Computed values

AlHf₄Ge₇ [C2], Zn_Al center, 1 in every 4 substituted by DFT (PBEsol) → DOS within ~0.4 eV of E_F 0.232 states/eV per atom
ordered CdSe₀.₇₅Te₀.₂₅(11-20) surface [R3m], 8.7-Å-thick slab by HSE06 hybrid DFT → average nearest-neighbor distance 2.629 Å, film thickness t from the outermost nuclear positions 7.561 Å, shortest interatomic distance 2.591 Å
NiIrCr(010) surface [P2₁/m], 6.2-Å-thick slab by HSE06 hybrid DFT → DOS within ~0.2 eV of E_F 0.591 states/eV per atom
Al₂Pd₈Sb(100) surface [C2/m], 6.6-Å-thick slab by DFT (PBEsol) → calculated bandgap 0.0 eV